First-principles data

DD-RSH-CAM predicts that a Ge_{Zn} center in ordered Mg0.125Zn0.875Se (space group F-43m) (ordered-alloy cell, site 4b, Se coordination number 4, mean interatomic distance to these Se atoms 2.47 Å) (remark: a further charge may be stable) has a highest stable charge q of 2 e and a lower end of the stable charge-state range of 0.00 e.
DD-RSH-CAM predicts that Ge on Te's site in Bi3SbTe6 (space group R-3m) (an ordered alloy, on the 6c site with 3 Bi neighbours at a mean 3.07 Å) (remark: a charge may not be stable; a further charge may be stable; this method missed its lab check) has a highest stable charge q of 4 e and a lower end of the stable charge-state range of -2 e.